Computed values

Q: What does ωB97X-D3(BJ) give for gaseous nPrSH⁺ (doublet, cation of: 1-propanethiol)?
A: The maximum Hirshfeld spin population on a single CH2 group is 0.10 and the Hirshfeld spin on the SH unit is 0.85.

Q: What does ωB97X-D3(BJ) give for gaseous isoprene⁺ (doublet, cation of: 2-methyl-1,3-butadiene)?
A: The maximum Hirshfeld spin population on a single CH2 group is 0.47, the Hirshfeld spin on the CH unit is 0.03, the Hirshfeld spin population of the carbon atom with no attached hydrogen is 0.09 and the Hirshfeld spin on the CH3 unit is 0.02.